{"formula": "(101) face of alpha-cristobalite SiO₂ carrying 4.9 hydroxyls per square nanometre as single silanols", "case": "Si atom (in C3H9ClSbSiTe; bonded to 3 C and Te) of the adsorbed product of the step O-SbCl2* + Te(SiMe3)2 → O-SbCl(Te(SiMe3))* + SiMe3Cl (earlier: SbCl3 binds at O-H and loses Cl as HCl), 0.61 nm⁻² coverage", "xc": "r²SCAN ΔSCF on r²SCAN+rVV10 geometries", "remark": "its lab check passed, but had no case like this; the product may have lower forms; less sure, as electrons probably drifted into a level that the hole pulls down", "Si 2p3/2 binding energy (referenced to the vacuum level of the adsorbate-free surface, calibrated to one measured line) [eV]": 105.78, "Si 2p3/2 core-level shift with respect to the substrate line [eV]": -2.86, "final-state contribution to the Si 2p3/2 core-level shift relative to the substrate peak [eV]": -0.94}
{"formula": "OH/H-terminated Si(100)-(2×1) (one of each per dimer, all OH on the same side of the dimer row)", "case": "Si atom (bonded to 2 F, and to O of the surface) of intact adsorbed SiF2, 0.85 nm⁻² coverage", "xc": "PBEsol ΔSCF on r²SCAN+rVV10 geometries", "remark": "its lab check passed, but had no case like this; the surface is metastable, as it has a lower form; at best metastable, as a reacted form is lower", "Si 2p3/2 binding energy (referenced to the vacuum level of the adsorbate-free surface, calibrated to one measured line) [eV]": 106.51, "Si 2p3/2 core-level shift with respect to the substrate line [eV]": 2.80}
{"formula": "bare Mo(110) surface", "case": "Si atom (bonded to 3 O and C) of intact adsorbed (3-aminopropyl)triethoxysilane, 0.65 nm⁻² coverage", "xc": "RPBE ΔSCF on r²SCAN+rVV10 geometries", "remark": "its lab check passed, but had no case like this", "Si 2p3/2 core-level binding energy (CLBE, Fermi-level reference, aligned to one measured peak) [eV]": 102.52}
{"formula": "pristine β-Si₃N₄(0001)", "case": "surface Si atom (bonded to 3 N, and to O of the adsorbate; 0.2 Å below the adsorbate-free surface's top heavy atom; one of 2 alike) beside reacted H2O2 (split into 2 × OH (on Si)), 0.67 nm⁻² coverage", "xc": "r²SCAN ΔSCF on r²SCAN+rVV10 geometries", "remark": "its lab check passed, but had no case like this; the surface is metastable, as it has a lower form; other products may be lower", "Si 2p3/2 binding energy (referenced to the vacuum level of the adsorbate-free surface, calibrated to one measured line) [eV]": 106.47, "Si 2p3/2 core-level shift with respect to the substrate line [eV]": -0.34, "initial-state Si 2p3/2 chemical shift referenced to the substrate signal [eV]": -0.08, "final-state contribution to the Si 2p3/2 core-level shift relative to the substrate peak [eV]": -0.26}
{"formula": "bare Pt(111) surface", "case": "Si atom (bonded to N and 3 C) of intact adsorbed SiMe3(NMe2), 0.94 nm⁻² coverage", "xc": "PBEsol ΔSCF on r²SCAN+rVV10 geometries", "remark": "its lab check passed, but had no case like this", "Si 2p3/2 core-level binding energy (CLBE, Fermi-level reference, aligned to one measured peak) [eV]": 100.51}
{"formula": "hydroxylated wurtzite ZnO(0001) (5.6 bridging OH/nm²)", "case": "Si atom (in H8NSi3; bonded to 2 H and N, and to O of the surface; Si-N 1.80 Å, Si-surface O 1.60 Å) of reacted trisilylamine (split into H8NSi3 (on O and Zn) and H (on Zn)), 0.92 nm⁻² coverage", "xc": "r²SCAN ΔSCF on r²SCAN+rVV10 geometries", "remark": "its lab check passed, but had no case like this; the slab has an unscreened polarization field; the slab's own field lowers the top's lines by roughly 0.2 eV against the substrate's; other products may be lower", "Si 2p3/2 binding energy (referenced to the vacuum level of the adsorbate-free surface, calibrated to one measured line) [eV]": 104.46}
{"formula": "hydroxylated bixbyite Y2O3(111), with 3.1 bridging OH per nm²", "case": "Si atom (in C3H9Si; bonded to 3 C, and to O of the surface) of reacted SiMe3Cl (split into C3H9Si (on O) and Cl (on Y)), coverage 0.52 per nm²", "xc": "PBEsol ΔSCF on r²SCAN+rVV10 geometries", "remark": "its lab check passed, but had no case like this; other products may be lower", "Si 2p3/2 binding energy (referenced to the vacuum level of the adsorbate-free surface, calibrated to one measured line) [eV]": 104.61}
{"formula": "TaN(100) (cubic, clean, distorted)", "case": "Si atom (in SiH2; bonded to 2 H, and to N of the surface) of reacted SiH3Cl (split into SiH2 (on N and Ta), H (on Ta) and Cl (on Ta)), 0.65 nm⁻² coverage", "xc": "r²SCAN ΔSCF on r²SCAN+rVV10 geometries", "remark": "its lab check passed, but had no case like this; the thin slab distorts; the surface is metastable, as it has a lower form; the slab is probably too thin, so it may be 0.4 eV off; other products may be lower", "Si 2p3/2 core-level binding energy (CLBE, Fermi-level reference, aligned to one measured peak) [eV]": 100.54}